With PET-OMat-S (machine-learned potential), we obtain for FeAu3 (No. 59) a shear modulus (VRH average) of 28.18 GPa, an E_VRH of 79.11 GPa, a Poisson's ratio (Voigt–Reuss–Hill average) of 0.404, a polycrystalline longitudinal sound velocity of 3.294 km/s, a S-wave velocity of the polycrystalline material of 1.324 km/s and a θ_D from the mean sound velocity of 174.6 K.
Calculations on Mg3MnFe2Pt6 (No. 65) with MACE-MPA-0 (machine-learned potential) (remark: not the ground state) yield a shear modulus (VRH average) of 70.05 GPa, an E_VRH of 182.0 GPa, a largest normal-mode wavenumber at the simulation cell's Brillouin-zone center of 310.9 cm-1, a mixing enthalpy with respect to P4/mmm MgFePt2 and P4/mmm MgMnPt2 of 4.388 meV per atom, a Poisson's ratio (Voigt–Reuss–Hill average) of 0.299 and a polycrystalline longitudinal sound velocity of 4.353 km/s.
Calculations on ordered InP0.875As0.125 (No. 216) with PET-MAD-S 1.6+D3(BJ) (machine-learned potential) yield a shear modulus (VRH average) of 29.02 GPa, an E_VRH of 75.85 GPa, a C11 of 89.29 GPa, a C12 of 53.45 GPa, a C44 of 40.10 GPa and a Poisson's ratio (Voigt–Reuss–Hill average) of 0.307.
Calculations on NaCd2GaSe2S2 (No. 42) with PET-MAD-S 1.6 (machine-learned potential) yield a shear modulus (VRH average) of 14.23 GPa, an E_VRH of 38.51 GPa, a largest normal-mode wavenumber at the simulation cell's Brillouin-zone center of 335.7 cm-1, a mixing enthalpy with respect to I-42m NaCd2GaS4 and I-42m NaCd2GaSe4 of 3.321 meV per atom, a Poisson's ratio (Voigt–Reuss–Hill average) of 0.353 and a polycrystalline longitudinal sound velocity of 3.805 km/s.
Calculations on Ca3SiO5 (C3S) (No. 215) with GGA-PBEsol yield a shear modulus (VRH average) of 43.58 GPa, an E_VRH of 115.4 GPa, a C11 of 144.9 GPa, a C12 of 91.15 GPa, a C44 of 60.24 GPa and a largest normal-mode wavenumber at the simulation cell's Brillouin-zone center of 910.1 cm-1. When Ca3SiO5 (phase not stated) is measured, the Young's modulus is 135 GPa.
Calculations on TaAs (I41md) with PET-OMAD-S (machine-learned potential) yield a shear modulus (VRH average) of 90.94 GPa, an E_VRH of 233.3 GPa, a C11 of 288.6 GPa, a C12 of 157.4 GPa, a C13 of 126.5 GPa and a C33 of 232.1 GPa.
Calculations on SrZrSeO6 (No. 149) with MACE-MPA-0 (machine-learned potential) yield a shear modulus (VRH average) of 37.64 GPa, an E_VRH of 98.47 GPa, a C11 of 175.8 GPa, a C12 of 89.27 GPa, a C13 of 43.92 GPa and a C33 of 107.1 GPa.
Calculations on AuIrS2 (No. 166) with PET-OMat-S (machine-learned potential) yield a shear modulus (VRH average) of 35.34 GPa, an E_VRH of 96.05 GPa, a C11 of 155.3 GPa, a C12 of 63.14 GPa, a C13 of 88.41 GPa and a C33 of 286.1 GPa.
Calculations on In5N2PAs2 (No. 160) with PET-OMAD-S (machine-learned potential) yield a shear modulus (VRH average) of 28.04 GPa, an E_VRH of 74.49 GPa, a C11 of 108.4 GPa, a C12 of 52.16 GPa, a C13 of 46.71 GPa and a C33 of 146.8 GPa.
Calculations on MgHfIrAl (No. 216) with PET-MAD-S 1.6 (machine-learned potential) yield a shear modulus (VRH average) of 59.49 GPa, an E_VRH of 156.3 GPa, a C11 of 178.9 GPa, a C12 of 120.0 GPa, a C44 of 94.88 GPa and a Poisson's ratio (Voigt–Reuss–Hill average) of 0.314.
Calculations on In2SbBi (I-42d) with PET-OMAD-S (machine-learned potential) yield a shear modulus (VRH average) of 18.04 GPa, an E_VRH of 46.46 GPa, a C11 of 52.55 GPa, a C12 of 29.07 GPa, a C13 of 28.44 GPa and a C33 of 51.30 GPa.
With PET-OMat-S (machine-learned potential), we obtain for NaAgAu2Se2 (No. 12) a shear modulus (VRH average) of 5.54 GPa, an E_VRH of 14.57 GPa, a Poisson's ratio (Voigt–Reuss–Hill average) of 0.316, a polycrystalline longitudinal sound velocity of 1.760 km/s, a S-wave velocity of the polycrystalline material of 0.913 km/s and a θ_D from the mean sound velocity of 99.69 K.